* orthorhombic ordered W0.5Mo0.5IBr2 in Pmma: r2SCAN+U calculated min. direct gap 2.49 eV
* tetragonal GaGe2RhRu in P-4c2: r²SCAN formation energy per atom -0.4 eV/atom
* tetragonal FeLaSi in P4/nmm: r²SCAN volume per atom 21 Å³ per atom
* V5Si3 in P63/mcm: PBE theoretical density 5.31 g/cc, decomposition energy (negative if stable) 53 meV per atom, E_coh per atom 5.61 eV/atom, DOS(EF) 0.91 per eV per atom [experiment: density = 5.27 g/cm³ (hexagonal, Mn5Si3 type, phase marked (C) in the table)]
* monoclinic Li4O5Os in C2/c: r²SCAN theoretical density 5.79 g/cc, E_coh per atom 4.69 eV/atom
* Cu(OH)F in Pc: r2SCAN+rVV10 theoretical density 4.67 g/cc, E_coh per atom 3.87 eV/atom
* rhombohedral ordered GeSe0.5S0.5 in R3m: r2SCAN+rVV10 net magnetic moment μ 0.0 Bohr magnetons per atom
* orthorhombic cobalt(III) oxyhydroxide in Pnnm: r²SCAN net magnetic moment μ 0.0 Bohr magnetons per atom
* triclinic Pt3SiY2 in P-1: r²SCAN volume per atom 19 Å³ per atom
* cubic K4O12SrU3 in Im-3m: r2SCAN+rVV10 bulk elastic modulus 108 GPa
* trigonal CoCuP2S6 in P-31c: HSE06 calculated E_gap 1.4 eV
* cubic Cl6K2LiRh in Fm-3m: r2SCAN+rVV10 theoretical density 2.92 g/cc, decomposition energy (negative if stable) 30 meV per atom, E_coh per atom 3.43 eV/atom